hydrogen-terminated silicon (110) with one Si-H bond per top-layer atom, etch step H2O2(g) → H2O (near the surface, with no covalent bond to it) + O (on the site's own Si and its neighbour Si), with the surface's Si-Si (the named bond) parted (the first reaction of H2O2 near the Si-Si chain bond of (*Si)(*SiH)2Si(OH)), 1.25 nm² supercell / r2SCAN+rVV10 (remark: a structure isn't fully relaxed) / scissile O–O bond length in the transition-state geometry: 1.82 Å / lower bound on the wavenumber of the unstable (imaginary) mode at the TS: 417 cm⁻¹